{"formula": "Ca₃FeO₈PtSr", "sg": "Amm2", "xc": "r²SCAN", "remark": "doubtful: the cell and its end members may not have kept one structure", "formation energy referenced to the Cmmm phases of Sr₄FePtO₈ and Ca₄FePtO₈ [meV atom⁻¹]": 8.945}